r²SCAN run on orthorhombic GaAl₃BAs₅ (010) (space group Imm2), 7.7 Å thick film finished: E_vac − E_VBM = 5.19 eV
HSE06+D3 run on hexagonal ordered InTe₀.₅Se₀.₅ (space group P6₃mc), two-dimensional crystal, 1L (remark: doubtful) finished: E_vac − E_VBM = 6.17 eV